Compound & Symmetry & Method & Average volume per atom [Å^3/atom] \\
\hline
strontium aluminum niobate & I4/m & revTPSS & 12.1 \\
Al$_3$P$_2$As & I-4m2 & DFT-PBE & 21.7 \\